Computed values

CrZr2N (R-3m, No. 166) | DFT (LDA) (remark: doubtful: it relaxed to a cell whose proportions differ from the given one's by over 8%) | atomic volume 14.3 Å³/atom
GaZn2Ti (P4/mmm, No. 123) | HSE12s+SOC | mean density of states in a window of roughly ±0.2 eV centred on EF 0.304 states/eV per atom | average Fermi velocity 6.451 10⁵ m/s
K3O4F (I4/mmm, No. 139) | DFT (PBEsol) | elastic stiffness coefficient c33 52.82 GPa | elastic stiffness coefficient c44 6.11 GPa | Poisson's ratio νH in the Hill approximation 0.310 | longitudinal wave speed cL in a polycrystal 4.215 km/s | transverse wave speed cT in a polycrystalline solid 2.214 km/s | Debye temperature (elastic) 286.4 K
tungsten hemicarbide (I4/mcm, No. 140) | PET-OMat-S (machine-learned potential) | atomic volume 12.1 Å³/atom
TaPd5 (Cmmm), +0.8% biaxial strain in the (010) plane | hybrid DFT (HSE06) | lowest optical-branch frequency at the BZ center (negative for an imaginary mode) 85.55 cm⁻¹
Ga3InSb3As (Pmm2, No. 25), +1.5% [100] uniaxial strain | DFT (PBEsol) | strain energy Es 1.427 meV per atom | longitudinal stress in uniaxial tension (+) or compression (−) 1.017 GPa
Hg5Ir2 (C2/m, No. 12) | PET-OMAD-S (machine-learned potential) | atomic volume 21.8 Å³/atom
TiHf2Se6 (R-3, No. 148) | rVV10 | bulk modulus 36 GPa